{"compound": "orthorhombic In1 Lu1 Zr4", "space_group": "Cmmm", "method": "r2SCAN", "V/N [Å^3/atom]": 24}
{"compound": "tetragonal Ge2 Ru1 V5", "space_group": "P-4m2", "system": "under uniaxial strain of -2.4% in the [100] direction", "method": "MACE-MPA-0 (machine-learned potential)", "V/N [Å^3/atom]": 13}